* polar orthorhombic ZrO2 (space group 29) with cation-site Eu at 12.5% and compensating O vacancies on 3.12% of the O sublattice, fully relaxed, single Zr28Eu4O62 SQS: HSE06 on r2SCAN+rVV10 geometries (remark: not checked against measurements; a more distorted form of the stress-free polar phase is lower; 4f levels left out) calculated band gap (counting any defect levels) 5.03 eV
* Al adatom on Ru(0001) precovered with 13.2 Al atoms per nm², A = 1.59 nm²: optB88-vdW//rev-vdW-DF2 (remark: the same calculation in rev-vdW-DF2 missed its lab check on clean surfaces; the surface itself rearranges; the search may have missed a lower arrangement of the layer) formation energy (against Al(s)) -0.57 eV
* H at an interstitial site in amorphous In-Nb oxide (In:Nb = 5:1 at. ratio): HSE06 (relaxed in HSE06) (remark: a learned potential made the glass; probably too shallow; leaves out levels buried in the valence band) standard deviation over sites of the filled Kohn-Sham level of H (charge -1) 0.13 eV
* SiC [F-43m, No. 216], substitutional W on the Si site at the C core of the Lomer edge dislocation, Burgers vector 1/2⟨110⟩, line along ⟨110⟩, glide plane (001), core structure: 5/7 ring, one defect per 12.3 Å of line: r2SCAN meta-GGA (remark: the crystal between the cell's cores is strongly sheared) distance from W to its nearest atom (at the core, charge +1) 2.01 Å, Löwdin charge of W (at the core, charge +1) 1.22 e, Hirshfeld moment of W (at the core, charge +1) 0.71 μB, distance of its best site from the core's centre (charge +1) 3.1 Å, excess Voronoi volume of its best site in the clean core (charge +1) 19.8 %
* zinc-blende InP [F-43m], O on P's site next to interstitial H, charge +2, Cs symmetry, local vibrational mode: the 3rd highest of 5, a bend or wag of H across its bond to O: HSE06 at r2SCAN's lattice (remark: the structure may be metastable in r2SCAN) harmonic wavenumber (64-site cell, one k-point) 586 cm-1
* isolated Ti atom on suspended defect-free single-layer h-BN, strained 6% biaxially in tension: RPBE on r2SCAN+rVV10 geometries (remark: not checked against measurements; assumes that the spin changes freely) barrier to pass through the sheet from where it lands 3.15 eV
* crystalline CoCl2 [R-3m], etch reaction CoCl2(s) + 2 HNMe2(g) → Co(NMe2)2(g) + 2 HCl(g): RPBE//r2SCAN+rVV10 (remark: only r2SCAN+rVV10 has a lab check's verdict) overall reaction energy per atom removed 2.69 eV
* β-Si3N4(0001) surface terminated with 6.0 NH2 and 6.0 NH per nm², band of the antisymmetric Si-N stretch of NH bonded to two Si (one mode per cell) at the reacting site before the step Ru(chd)(CO)3 → Ru(chd)(CO)2* + CO (chd = 1,3-cyclohexadiene), simulation cell of 1.5 nm²: DFT (PBEsol) mean length of the stretching bonds 1.718 Å